{"formula": "low-density non-crystalline SiO₂", "case": "reaction Si-O + H2 → Si-H + H-O of one molecule with one Si-O bond, at one 1.62 Å bond picked as typical, with the attacked Si bonded to 4 O, and the leaving O to 2 Si at an angle of 129° to the bond", "xc": "PBE0-D3(BJ) on r2SCAN+rVV10 geometries", "remark": "the same calculation in r2SCAN+rVV10 missed its lab check on reaction energies; the glass is a bond-switching model", "overall reaction energy from the free gas molecule and guest-free glass to the product (negative if downhill) [eV]": 1.53}
{"formula": "the reaction SiCl* + H* → HCl* + Si* on Co/Si-terminated CoSi2(110)", "xc": "optB88-vdW//rev-vdW-DF2", "remark": "not checked against measurements", "reaction energy for separately adsorbed reactants and products [eV]": 1.37}